Q: What does vdW-DF-cx give for IrPtAg2Cu6 [Pm] (remark: doubtful: it includes the strain energy of another functional's geometry)?
A: The ΔH<sub>mix</sub> relative to PtAgCu<sub>3</sub> (R3m) and IrAgCu<sub>3</sub> (R3m) is 2.948 meV per atom.